{"formula": "gaseous InMe(NMe3)", "case": "name: methyl(trimethylamine)indium", "xc": "G0W0@ωB97X-D3(BJ)//ωB97X-D3(BJ)", "ionisation energy of occupied level 1, counted from the highest, degenerate levels grouped [eV]": 6.7}